Simulation summary

Hg2ZnTe3 in Imm2; PBEsol; lowest optical phonon frequency at Γ (imaginary shown as negative): 23.76 1/cm; average κL at 300 K: 1.813 W m⁻¹ K⁻¹; isotopically pure lattice thermal conductivity κ_pure at 300 K, averaged over x, y and z: 1.820 W m⁻¹ K⁻¹